Computed values

Q: What does CHGNet 0.3.0 (machine-learned potential) give for α-Zr in P63/mmc (+1.12% shear strain between [0001] and [1-100])?
A: The lowest q = 0 optical phonon frequency ν_opt (minus sign if imaginary) is 43.29 1/cm.

Task: estimate the PBE result for cubic Cd₃F₈Sr in Pm3̄m, cubic.
Answer: cell volume per atom 14.5 Å³ per atom

Task: estimate the PET-OMat-S (machine-learned potential) result for orthorhombic Al₂B₂Cr in Imm2, orthorhombic.
Answer: lowest q = 0 optical phonon frequency ν_opt (minus sign if imaginary) 130.8 1/cm

Q: What does rev-vdW-DF2 give for trigonal AlBNP in P3m1, trigonal?
A: The lattice parameter a is 3.058 Å, the lattice parameter c is 12.10 Å, the ρ_calc is 2.805 g/cm3 and the mean nearest-neighbour distance is 1.914 Å.

Q: What does RPBE give for Tl2VCS in P-6m2?
A: The DOS within ~0.2 eV of EF is 0.514 states/eV per atom, the spin polarisation in the vicinity of the Fermi level is 73.84 % and the maximum local spin moment is 1.040 μB.

Q: What does EAM (force field) give for NiAgCu2 in I-4m2?
A: The cell volume per atom is 13.3 Å³ per atom.

Task: estimate the PBE+D4 result for tetragonal AuBr₂Cu in P4̄m2, tetragonal.
Answer: cell volume per atom 23.2 Å³ per atom

Q: What does PBE give for trigonal Al₄AsGa₂PSb₄ in P3m1, trigonal ((0001) in-plane biaxial strain of -2.4%, no out-of-plane cell relaxation)?
A: The energy relative to the unstrained structure is 14.18 meV atom⁻¹ and the mean in-plane stress (negative in compression) is -3.596 GPa.

Q: What does PBEsol give for α-cesium lead tribromide ((111) in-plane biaxial strain of +3%, no out-of-plane cell relaxation)?
A: The mean nearest-neighbour distance is 3.232 Å, the min. Br–1NN distance is 2.992 Å and the longest Br bond length in the first coordination shell is 2.992 Å.

Task: estimate the PBEsol result for Sc2HfO5 in Cmc21 (-3.6% uniaxial strain along [100], other dimensions held) (remark: doubtful).
Answer: effective mass of electrons 1.65 m_0

Q: What does PBE give for RbAgF3 in Pm-3m (started as Pm-3m)?
A: The heat of formation is -1.97 eV atom⁻¹.

Task: estimate the PBEsol result for monoclinic Se₂Te₂WZr in P2/m, monoclinic.
Answer: calculated bandgap 0.00 eV